First-principles data

[r2SCAN meta-GGA] orthorhombic BaSrCu2S3 in Pmmm: density ρ = 4.90 g/cm³, energy above the lowest-energy combination of other phases = 56 meV/atom, energy of cohesion = 4.38 eV/atom